PBEsol on rescaled r2SCAN geometries (VASP) predicts that substitutional N on the As sublattice at an anti-phase boundary on (110) in GaAs (space group F-43m) (after sliding sideways from the ideal structure, charge 0) (remark: not checked against measurements; the reference site may not be converged) has a segregation energy at the site closest to the fault plane (negative = bound) of 0.330 eV and a minimum segregation energy among sites near the fault, negative if attractive of -0.182 eV.
PBEsol on r2SCAN geometries predicts that Re replacing Ru at the peak of the γ-surface path for a 1/3[-12-10] displacement on (10-10) in Ru (space group P63/mmc) (remark: not checked against measurements; the reference site may not be converged) has a segregation energy at the site closest to the fault plane (negative = bound) of -0.023 eV and a minimum segregation energy among sites near the fault, negative if attractive of -0.068 eV.
PBEsol on r2SCAN geometries predicts that Y_Rh at the (111) intrinsic stacking fault in Rh (space group Fm-3m) (remark: not checked against measurements) has a segregation energy at the site closest to the fault plane (negative = bound) of -0.228 eV.
rev-vdW-DF2 gives S in place of one Ir atom 0.6 Å below the Si-terminated IrSi(011) surface (axes b < a < c, S relaxes off the site) (remark: this method missed its lab check on pure metals; reference state: a whole plane shifted sideways, so it may depend on the slab's size) a segregation energy relative to the equivalent site 3.5 Å below the surface (negative if this site is favored) of -1.80 eV.
RPBE on r2SCAN geometries gives interstitial N at the coherent twin boundary on (111) in Ir (space group Fm-3m) (remark: not checked against measurements) a segregation energy for the most stable site in the planar fault, with negative values meaning binding of -0.022 eV.
PBEsol on rescaled r2SCAN geometries (VASP) gives B substituting for Si at the I3-type (T2) stacking fault on the (0001) plane of Si (space group P63/mmc) (charge -1) (remark: not checked against measurements) a segregation energy at the site closest to the fault plane (negative = bound) of -0.014 eV and a minimum segregation energy among sites near the fault, negative if attractive of -0.043 eV.
r2SCAN predicts that Sb_Si at the (111) extrinsic stacking fault in SiC (space group F-43m) (charge +1) (remark: not checked against measurements) has a dopant segregation energy at the site closest to the fault plane, taken from the side of the polar fault with the lower dopant energy, negative values meaning segregation is favored of 0.163 eV and a minimum segregation energy over sites near the planar fault, for the side of the polar fault on which the defect has the lower energy, negative if bound to the fault of 0.030 eV.
r2SCAN gives Pt on Ti's site at the I2 stacking fault on (0001) in Ti (space group P63/mmc) (remark: not checked against measurements; this method probably overstates the magnetism) a segregation energy at the site closest to the fault plane (negative = bound) of -0.214 eV and a minimum segregation energy among sites near the fault, negative if attractive of -0.247 eV.
r2SCAN predicts that B_Ga at the (111) intrinsic stacking fault in GaSb (space group F-43m) (charge 0) (remark: not checked against measurements) has a segregation energy at the site closest to the fault plane (negative = bound) of 0.032 eV, a minimum segregation energy among sites near the fault, negative if attractive of -0.006 eV and a Δγ per 1% of sites (dilute random solution estimate) of -0.3 mJ/m².
r2SCAN gives substitutional Mo on the Al sublattice at an anti-phase boundary on (112) in NiAl (space group Pm-3m) (with a shift of 1/2[11-1]) (remark: not checked against measurements) a segregation energy at the site closest to the fault plane (negative = bound) of -0.717 eV.
r2SCAN predicts that tin replacing nitrogen at the prismatic stacking fault on the (11-20) plane in GaN (space group P63mc) (with a shift of 1/2[1-101], charge -1) (remark: not checked against measurements) has a segregation energy at the site closest to the fault plane (negative = bound) of -1.373 eV.
RPBE on rescaled r2SCAN geometries (VASP) gives W solute atom at an Sc lattice site, coherent TB on (111), in Al3Sc (space group Pm-3m) (a mirror twin) (remark: not checked against measurements; the reference site may not be converged) a segregation energy at the site closest to the fault plane (negative = bound) of 0.025 eV and a minimum segregation energy among sites near the fault, negative if attractive of -0.101 eV.
r2SCAN predicts that H interstitial at the (111) intrinsic stacking fault in CdTe (space group F-43m) (charge +1) (remark: not checked against measurements) has a minimum segregation energy over sites in the planar fault, for the side of the polar fault on which the defect has the lower energy, negative if bound to the fault of -0.023 eV.
RPBE on r2SCAN geometries gives Ta replacing Mo at a stacking fault with (110) fault plane in MoSi2 (space group I4/mmm) (with a shift of 1/4[1-11]) (remark: not checked against measurements) a segregation energy at the site closest to the fault plane (negative = bound) of 0.021 eV and a minimum segregation energy among sites near the fault, negative if attractive of -0.065 eV.
RPBE on r2SCAN geometries gives S_Cu at the (111) intrinsic stacking fault in Cu (space group Fm-3m) (remark: not checked against measurements) a segregation energy at the site closest to the fault plane (negative = bound) of -0.112 eV.
r2SCAN predicts that V_Rh at the (110) APB in RhAl (space group Pm-3m) (with a shift of 1/2[1-11], after sliding sideways from the ideal structure) (remark: not checked against measurements; the reference site may not be converged) has a segregation energy at the site closest to the fault plane (negative = bound) of 0.081 eV.
BEEF-vdW on rescaled rev-vdW-DF2 geometries predicts that F in place of one Si atom 0.6 Å below the Co/Si-terminated CoSi(100) surface (F relaxes off the site) (remark: the same calculation in rev-vdW-DF2 missed its lab check on pure metals; metastable, as the impurity lies lower away from the site) has a segregation energy relative to the equivalent site 4.4 Å below the surface (negative if this site is favored) of -2.64 eV.
PBEsol on r2SCAN geometries predicts that substitutional Ti on the In sublattice at an anti-phase boundary on (110) in InAs (space group F-43m) (after sliding sideways from the ideal structure, charge +1) (remark: not checked against measurements; the reference site may not be converged) has a segregation energy at the site closest to the fault plane (negative = bound) of 0.688 eV and a minimum segregation energy among sites near the fault, negative if attractive of 0.024 eV.
r2SCAN predicts that Ta replacing W at the peak of the γ-surface path for a 1/2[1-11] displacement on (110) in W (space group Im-3m) (remark: not checked against measurements) has a segregation energy at the site closest to the fault plane (negative = bound) of -0.030 eV and a Δγ per 1% of sites (dilute random solution estimate) of 3.8 mJ/m².
RPBE on r2SCAN geometries predicts that P replacing Ag at the peak of the γ-surface path for a 1/6[11-2] displacement on (111) in Ag (space group Fm-3m) (remark: not checked against measurements) has a segregation energy at the site closest to the fault plane (negative = bound) of -0.050 eV.
r2SCAN gives boron on an aluminum site at an I1-type (0001) stacking fault in AlN (space group P63mc) (charge 0) (remark: not checked against measurements) a segregation energy at the site closest to the fault plane (negative = bound) of 0.068 eV, a minimum segregation energy among sites near the fault, negative if attractive of -0.003 eV and a Δγ per 1% of sites (dilute random solution estimate) of -0.9 mJ/m².
r2SCAN gives F on Si's site at the stacking fault on (0001) in TaSi2 (space group P6222) (with a shift of 1/6[2-1-10]) (remark: not checked against measurements; a lower structure may be missing) a segregation energy at the site closest to the fault plane (negative = bound) of -0.447 eV and a Δγ per 1% of sites (dilute random solution estimate) of -16.2 mJ/m².
r2SCAN+rVV10 on rescaled rev-vdW-DF2 geometries gives a single Hf-for-Ni substitution in the outermost atomic layer of the Ni-terminated (100) facet of δ-Ni2Si (axes b < a < c) (remark: the same calculation in rev-vdW-DF2 missed its lab check on pure metals) a segregation energy relative to the equivalent site 4.4 Å below the surface (negative if this site is favored) of -0.54 eV.
r2SCAN predicts that substitutional Pt on the Ir sublattice at an anti-phase boundary on (110) in IrAl (space group Pm-3m) (with a shift of 1/2[1-11], after sliding sideways from the ideal structure) (remark: not checked against measurements) has a segregation energy at the site closest to the fault plane (negative = bound) of -0.894 eV.
RPBE on r2SCAN geometries gives Ga replacing Al at the peak of the γ-surface path for a 1/6[11-2] displacement on (111) in Al (space group Fm-3m) (remark: not checked against measurements) a segregation energy at the site closest to the fault plane (negative = bound) of -0.054 eV.
HSE06 on r2SCAN geometries gives the oxygen vacancy at the (10-10) IDB* inversion domain boundary in ZnO (space group P63mc) (charge 0) (remark: not checked against measurements) a segregation energy at the site closest to the fault plane (negative = bound) of -0.069 eV and a minimum segregation energy among sites near the fault, negative if attractive of -0.075 eV.
PBEsol on r2SCAN geometries predicts that Ru solute atom at an Ta lattice site, coherent TB on (112), in Ta (space group Im-3m) (after sliding sideways from the ideal structure) (remark: not checked against measurements) has a segregation energy at the site closest to the fault plane (negative = bound) of 0.222 eV and a minimum segregation energy among sites near the fault, negative if attractive of 0.090 eV.
r2SCAN gives Mg on Cd's site at the I2 stacking fault on (0001) in CdS (space group P63mc) (charge 0) (remark: not checked against measurements) a segregation energy at the site closest to the fault plane (negative = bound) of 0.008 eV, a minimum segregation energy among sites near the fault, negative if attractive of 0.002 eV and a Δγ per 1% of sites (dilute random solution estimate) of 0.1 mJ/m².
rev-vdW-DF2 gives Cl substituting for one Ti atom 2.8 Å beneath the Si/Ti-terminated (131) surface of C54 TiSi2 (axes a < b < c, Cl relaxes off the site) (remark: this method missed its lab check on pure metals; metastable, as a structure with a displaced host atom lies over 1 eV lower; reference state: a host atom moved far off its site; reference state: metastable, as a structure with a displaced host atom lies lower) a segregation energy relative to the equivalent site 4.6 Å below the surface (negative if this site is favored) of -0.30 eV.
RPBE on rescaled r2SCAN geometries (VASP) gives Mg_Au at the (111) intrinsic stacking fault in Au (space group Fm-3m) (remark: not checked against measurements) a segregation energy at the site closest to the fault plane (negative = bound) of -0.012 eV.
HSE06 on r2SCAN geometries (VASP) gives interstitial Na at the (111) extrinsic stacking fault in Ge (space group Fd-3m) (charge +1) (remark: not checked against measurements) a segregation energy E_seg for the most favourable site at or adjacent to the fault (negative for binding) of -0.539 eV.
r2SCAN gives Se_Pt at the (111) intrinsic stacking fault in Pt (space group Fm-3m) (remark: not checked against measurements; a lower structure may be missing; may be too low, as whole planes slid) a segregation energy at the site closest to the fault plane (negative = bound) of -0.984 eV.